First-principles data

1. bixbyite diindium trioxide [Ia-3, cubic], argon diffusing interstitially, path: the lowest for long-range travel, charge 0: PBEsol (remark: not checked against measurements) migration barrier 2.45 eV, migration volume (positive if pressure raises the barrier) 1.4 Å³, slope of the migration barrier with tensile biaxial strain in the (001) plane (minimum over orientations) -115 meV/%, slope of the migration barrier with tensile biaxial strain in the (001) plane (maximum over orientations) 76 meV/%, slope of the migration barrier with tensile strain under uniaxial stress along [110] (minimum over orientations) -66 meV/%, slope of the migration barrier with tensile strain under uniaxial stress along [110] (maximum over orientations) 105 meV/%
2. diffusion of the Al interstitial or interstitialcy along the Σ5 (310)[001] symmetric tilt grain boundary in diamond-cubic Si, net charge +1 e: HSE06 (remark: not checked against measurements; no finite-size charge correction) migration barrier (along [001]) 0.49 eV
3. Ta adatom on Ta2Si(211) (CuAl2-type, Si-terminated), surface reconstructed within the as-cleaved cell, lowest-energy structure found: r2SCAN (remark: this method missed its lab check on pure metals' adatoms; a lower path may exist; may include the magnetism of the slab's underside; uses lower magnetic states in which it wasn't relaxed; this form of the face wouldn't be stable in equilibrium) migration barrier (across [-111]) 2.40 eV, activation energy of diffusion, formation plus migration (across [-111], stoichiometric crystal at 300 °C) 3.16 eV
4. Al adatom on the (311) surface of fcc Al, ideal, unreconstructed surface: r2SCAN (remark: this method missed its lab check; no saddle was resolved above the path's highest minimum; the saddle point is unconfirmed) migration barrier (along [0-11]) 0.37 eV, activation energy of diffusion, formation plus migration (along [0-11]) 0.57 eV
5. wurtzite GaN [P63mc], Ni migration by the interstitial mechanism, path: the lowest for long-range travel within one plane, charge +2: r2SCAN (remark: not checked against measurements) migration barrier 1.55 eV
6. pentatitanium trisilicide [P63/mcm, hexagonal], cobalt diffusing interstitially: RPBE on r2SCAN geometries (remark: not checked against measurements) migration barrier (along [001]) 0.41 eV, upper bound on the migration barrier (in all three dimensions) 2.11 eV, solution energy at the highest saddle (against bulk Co) 0.94 eV
7. zinc-blende gallium monoarsenide [F-43m, cubic], phosphorus diffusing interstitially, path: the lowest for long-range travel, charge +1: HSE06 migration barrier 0.72 eV
8. diffusion of the Si vacancy along the (111) twin boundary in MnP-type NiSi: r2SCAN (remark: not checked against measurements) migration barrier (along [1-10]) 1.52 eV, migration barrier (in the plane, perpendicular to [1-10]) 1.52 eV, migration barrier in the easiest direction minus the bulk's 0.56 eV, migration barrier in the easiest direction minus the bulk's, plus the segregation energy 0.36 eV